Calculations on BiAlCa2O6 (R3) with PBEsol yield a G_VRH of 59.21 GPa, an E_Hill of 154.1 GPa, an elastic stiffness constant C11 of 239.9 GPa, an elastic stiffness constant C12 of 117.0 GPa and an elastic stiffness constant C13 of 73.07 GPa.

With PBEsol, we obtain for CuMg3S3Se (Cm) an enthalpy of formation of -0.99 eV per atom.

Calculations on 3R-WS2 (R3m) (+1.2% uniaxial strain along [1-100]) with rev-vdW-DF2 yield a calculated E_g of 0.96 eV. Measurements on unstrained WS2 (3R, R3m) find an optical gap of 2.07 eV.

With HISS, we obtain for Sc2SiTe (R3m) a DOS within ~0.2 eV of E_F of 0.103 states/eV per atom.

Calculations on VTiHfN3 (P3m1) (+1.6% biaxial strain in the (0001) plane) with PET-OMat-S (machine-learned potential) yield a cell volume per atom of 10.3 A^3/atom.

Calculations on NaLi2AsBr6 (R-3) with r2SCAN+D3(BJ)-ATM yield a cell volume per atom of 26.2 A^3/atom.

With TPSS, we obtain for W2TaN3 (R32) a cell volume per atom of 10.5 A^3/atom.

Calculations on Au3Na2KSbP (R3m) with BEEF-vdW yield an enthalpy of formation of -0.42 eV per atom.